isolated slab with 5 metal-atom layers built from bulk P21/c ZrO2 in the (111) orientation, with 1 × (O added as a peroxide) on each face per 49 Å² cell by r2SCAN+rVV10 (remark: not checked against measurements) → mean bond length of peroxide O bound to 2 cations (at the surface) 2.27 Å, mean Bader charge of peroxide O bound to 2 cations (at the surface) -0.70 e
gaseous [SiH2]2 by PBE0-D3(BJ) → dipole moment 0.00 D, HOMO energy -6.10 eV, calculated HOMO-LUMO gap 4.04 eV, zero-point energy 81.3 kJ/mol, standard entropy at 298 K 270 J/(mol K), harmonic wavenumber of the strongest infrared band 888 cm-1